Computed values

## Sc2CuAl (P4/mmm), (001)-oriented surface
r²SCAN+rVV10 results
E_surf: 1.89 J m-2

## HfTiCN (R3m)
r2SCAN meta-GGA results
surface energy of the easiest face's energetically favored termination at the upper limit of the N chemical potential: 2.82 J m-2

## Ag3PTe4 (Pmn21)
r2SCAN meta-GGA results
enthalpy of formation: -0.01 eV/atom

## Sc4ZrO (C2/c)
r²SCAN+rVV10 results
bulk elastic modulus: 87 GPa